[MS2] francium chromium telluride (FrCrTe2) in R-3m (remark: doubtful): directionally averaged hole effective mass (harmonic mean) = 0.378 m0
[DFT (r2SCAN)] MgTa2O6 in P42/mnm, +1.5% uniaxial strain along [110]: directionally averaged hole effective mass (harmonic mean) = 2.067 m0, strain energy E_s = 2.912 meV/atom, uniaxial stress (+ tensile, − compressive) = 5.399 GPa
[DFT (r2SCAN)] SrSbVO5 in P-1, -2% isotropic strain within the (100) plane: directionally averaged hole effective mass (harmonic mean) = 1.460 m0, strain energy E_s = 2.953 meV/atom, average in-plane stress (tensile positive) = -1.277 GPa
[MGGAC] Ge2H6O2S in Cmcm: directionally averaged hole effective mass (harmonic mean) = 1.697 m0
[DFT (r2SCAN)] In2Al4As5P in P3m1: directionally averaged hole effective mass (harmonic mean) = 0.265 m0, arithmetic mean of the Voigt and Reuss shear moduli = 38.51 GPa, E_VRH = 97.86 GPa, c11 = 126.4 GPa, c12 = 48.20 GPa
[DFT-PBEsol] Ba3CaW2O6F8 in P1 (remark: doubtful): directionally averaged hole effective mass (harmonic mean) = 4.609 m0
[hybrid DFT (HSE06)] SrMg2Sb2O8 in P-3, on the lattice of SrMg2P2O8 (remark: doubtful): directionally averaged hole effective mass (harmonic mean) = 4.853 m0
[hybrid DFT (HSE06)] copper molybdenum oxide (Cu2MoO4) in Fd-3m (remark: doubtful): directionally averaged hole effective mass (harmonic mean) = 2.054 m0